formula  functional  remark  result
Pt(111) on hexagonal BN(0001)  r2SCAN+rVV10 with HSE06 band edges  this method failed a lab check: a barrier's change between two metals on one substrate  electron barrier 3.75 eV; hole barrier 1.77 eV
Mg(0001)/MgF2(110) (rutile type) interface  r2SCAN+rVV10 with HSE06 band edges  -  electron barrier 2.03 eV
TbZn(100) on KF(100)  r2SCAN+rVV10 with HSE06 band edges  this method failed a lab check: a barrier's change between two metals on one substrate; 4f levels left out  electron barrier 2.80 eV; hole barrier 5.60 eV
V(110)/La2O3(0001) (A-type sesquioxide type) interface  r2SCAN+rVV10 with HSE06 band edges  -  electron barrier 0.998 eV
W(111)/1L ZrSe3 junction  r2SCAN+rVV10 with HSE06 band edges  the sheet didn't stay whole; this method failed a lab check: a barrier's change between two contacts, against spectra  electron barrier 0.230 eV; hole barrier 0.994 eV
monolayer WSi2N4 on VN(100)  r2SCAN+rVV10 with HSE06 band edges  this method failed a lab check: a barrier's change between two contacts, against spectra  electron barrier 0.685 eV; hole barrier 2.01 eV
TaN(10-11) (P-62m) on AlGaN2(100) [wurtzite (11-20)]  r2SCAN+rVV10 with HSE06 band edges  this method failed a lab check: a barrier's change between two metals on one substrate  electron barrier 1.54 eV; hole barrier 2.85 eV
Fm-3m Al(100) on P-3m1 Mg3Sb2(0001), fit 2  r2SCAN+rVV10 with HSE06 band edges  this method failed a lab check: a barrier's change between two metals on one substrate  electron barrier 0.436 eV; hole barrier 0.0820 eV
Pt(111) on InGaO3(0001)  r2SCAN+rVV10 with HSE06 band edges  this method failed a lab check: a barrier's change between two metals on one substrate  electron barrier 1.61 eV; hole barrier 1.68 eV
Rh(100) on InGaAs2(001) [zincblende (100)]  r2SCAN+rVV10 with HSE06 band edges  this method failed a lab check: a barrier's change between two metals on one substrate  electron barrier 0.213 eV; hole barrier 0.346 eV
Ir(111)/SnO2-terminated BaSnO3(001) (cubic perovskite type) interface  r2SCAN+rVV10 with HSE06 band edges  -  electron barrier 0.253 eV
TaN(11-20) (P-62m) on CaTe(100)  r2SCAN+rVV10 with HSE06 band edges  this method failed a lab check: a barrier's change between two metals on one substrate  electron barrier 1.87 eV; hole barrier 0.157 eV